When vanadium (V, which isn't a vacancy) on Si's site next to a vacancy of C in 4H-SiC (P63mc) (on the hexagonal site of C and the hexagonal site of Si, net spin 2 μB at charge +1 and 1 μB at charge 0) is calculated with DD-r2SCAN (remark: the spin is unsure; such values missed their lab check), the full width at half maximum of the emission band at 0 K for hole capture at charge 0 is 0.39 eV.
When Ni in an interstitial position (Ni_i) in baddeleyite-type HfO2 (total magnetic moment 0 μB for q = +2 and 1 μB for q = +1) is calculated with DFT-r2SCAN (remark: the host also self-traps holes; such values missed their lab check), the full width at half maximum of the emission band at 0 K for hole capture at charge +1 is 0.56 eV.